Computed values

At the HSE06 level, Ca on Al's site next to a vacancy of O in α-Al2O3 in R-3c (charge 0, spin 1/2, about C1 symmetry, nucleus: Al with 5 O at 1.80 to 1.97 Å, 2.91 Å from the atom with the most spin) (remark: the isotropic part lacks core polarization) shows a principal ²⁷Al hyperfine value (smallest in size) of 72.2 MHz, a principal ²⁷Al hyperfine value (middle in size) of 72.3 MHz and a principal ²⁷Al hyperfine value (largest in size) of 104 MHz.

At the PBEsol level, the band of the umbrella of CH3 bonded to O (one mode per cell) at the reacting site before the step OMe* → H2C=O* + H* (earlier: OMe is adsorbed alone) on clean Ru(0001) surface (1.0 nm² surface cell) (remark: such values missed their lab check in r2SCAN+rVV10) shows a harmonic wavenumber of 1376 cm-1.

According to r2SCAN ΔSCF on r2SCAN+rVV10 geometries, a Hf atom (in C8H26HfN4; bonded to 4 N, and to 2 O of the surface) of reacted Hf(NMe2)4 (turned into C8H26HfN4 (with H2 from the slab, on O)) on hydroxylated monoclinic ZrO₂(001) surface (7.5 bridging OH/nm²) (at a coverage of 0.93/nm²) (remark: its lab check passed, but had no case like this; its calibration, in a metal, may not carry over; other products may be lower; less sure for a transition metal in a compound) has a core-level Hf 4f7/2 binding energy (from the vacuum level of the adsorbate-free surface, calibrated to one measured line) of 20.86 eV.

According to HSE06 on r2SCAN geometries, a Ga atom (bonded to 5 O; to 4 O without the defect; 3.17 Å from the defect) at an O vacancy (charge +2; the missing O was bonded to 1 Ga and 2 Zn; nearest metals Zn at 2.1 Å, Ga at 2.1 Å, Zn at 2.9 Å, In at 2.9 Å and Ga at 3.1 Å) in amorphous InGaZnO4 (cooled at 3 K/ps) (remark: such values missed their lab check; a learned potential made the glass; includes a lasting rearrangement of the glass) has a quadrupole coupling C_Q of ⁷¹Ga of 20.0 MHz.

At the RPBE//rev-vdW-DF2 level, SiH₂Cl₂(ads) → SiHCl₂(ads) + H(ads) on Si-terminated CoSi₂(111), acac-precovered at 3.4 nm⁻² (1.49 nm² cell, acac: acetylacetonate) (remark: the surface itself rearranges; the layer rearranges into a lower form than its reference; an adsorbed state may be short-lived; the layer has a lower arrangement that the search missed; counts from the reactant's rearranged layer; the top may be too high, as its layer is in a higher form than the reactant's; the reactant is unbound in this method, so this means little) shows an activation barrier from the adsorbed reactant of 2.23 eV.

At the PBEsol + transition-state theory with r2SCAN vibrations level, the Mo adatom on Si-terminated C11b MoSi2(112) (top atoms shifted to the lowest form found in the cut's own cell) (remark: the same calculation in r2SCAN missed its lab check on pure metals' adatoms; a lower path may exist; may depend on the cell's size; uses lower magnetic states in which it wasn't relaxed; this form of the face wouldn't be stable in equilibrium) shows a log10 of the defect's own diffusion coefficient in cm²/s at 300 °C (along [11-1]) of -15.1.

At the r2SCAN level, Ar at an interstitial site in Al₃Ru₂ in I4/mmm, tetragonal (p(Ar) = 1 bar, compound formation neglected) (remark: not checked against measurements; the small cell strains the interstitial, raising its energy) shows a log10 of the solubility in Ar atoms per host atom (100 °C) of -157.8, a log10 of the solubility in Ar atoms per host atom (400 °C) of -90.8 and a log10 of the solubility in Ar atoms per host atom (800 °C) of -59.6.

At the DD-RSH-CAM level, Re incorporated on the Al sublattice in AlGa₇As₈ in F4̄3m, cubic (ordered alloy) (remark: a charge may not be stable) shows a lowest stable charge of -1 e.

At the r2SCAN+rVV10 level, an interstitial O atom close to the interface of amorphous HfO₂ with single-layer WS₂ (0.1 Å into the monolayer WS2 from interface 1, bonded to 1 S at charge 0, bonded to 1 H + 1 Hf at charge -2) (remark: one site in one model; a metastable level in HSE06; the defect moves or rebonds away from this site; the same calculation in HSE06 missed its lab check) shows a transition level above valence band of monolayer WS2 (-1/-2) of 0.00 eV.

According to PBEsol on HSE06 geometries, La on Hf's site in HfO2 in Pca21 (charge +1, spin 1, about C1 symmetry, nucleus: La with 8 O at 2.28 to 3.03 Å, part of the defect, 4.7 Å from the atom with the most spin) (remark: a lower, rearranged state exists; the defect's images may have set the spin's place; the electron may be partly the host's own; the isotropic part lacks core polarization) has an isotropic ¹³⁹La hyperfine coupling a of 39.5 MHz and an axial ¹³⁹La hyperfine coupling b (A∥ = a + 2b) of 23.6 MHz.

According to TASK, an As dangling bond backed by one each of As, Ga and In, with an S atom added, near the interface of Al₂O₃ on As-terminated In₀.₅Ga₀.₅As(001) (0.9 Å beneath the top (001) surface of In₀.₅Ga₀.₅As, As-terminated, in contact with Al₂O₃, interface 1) (remark: one site in one model; one charge is only metastable; a lower structure may be missing; the passivant also bonds to other atoms; includes a wider rearrangement of the stack; the same calculation in HSE06 missed its lab check) has a transition level above valence band of In0.5Ga0.5As (+1/0) of -0.30 eV, a transition level above valence band of In0.5Ga0.5As (+1/-1) of -0.38 eV and a transition level above valence band of In0.5Ga0.5As (0/-1) of -0.47 eV.

At the r2SCAN with semicore states level, a Ga atom (bonded to 4 O at 1.84 to 1.89 Å) in amorphous In-Ga oxide (In:Ga = 1:1) (defect-free, quenched sample 8) (remark: such values missed their lab check; a learned potential made the glass) shows a quadrupole coupling C_Q of ⁷¹Ga of 20.4 MHz.